We ran HSE06 on r2SCAN geometries on interstitial H (charge 0; with a neutral H atom or a hole on O) in amorphous InGaZnO<sub>4</sub> with a low mass density of 4.75 g cm⁻³ (remark: not checked against measurements; a learned potential made the glass; such forms are almost never the stable ones; some sites aren't minima in HSE06; most sites ionize in HSE06) and found that its average overall EPR linewidth (standard deviation) from In, Ga and H hyperfine interactions for 7 sites is 34.1 mT, its minimum standard deviation of the full EPR spectrum due to In, Ga and H hyperfine coupling among 7 sites is 15.5 mT, its maximum standard deviation of the full EPR spectrum due to In, Ga and H hyperfine coupling among 7 sites is 99.3 mT and its 1σ dispersion across 7 sites of the root-mean-square width of the complete electron paramagnetic resonance spectrum from In, Ga and H hyperfine couplings is 29.9 mT.
We ran optB86b-vdW on r2SCAN geometries on migration of the Ru interstitial in hexagonal Ti<sub>3</sub>SiC<sub>2</sub> (titanium carbosilicide) (space group P6<sub>3</sub>/mmc) (remark: not checked against measurements) and found that its barrier to migration parallel to the (001) plane is 0.93 eV, its upper bound on the 3D migration barrier is 8.06 eV and its highest saddle-point energy along the Ru diffusion path relative to bulk Ru is 1.81 eV.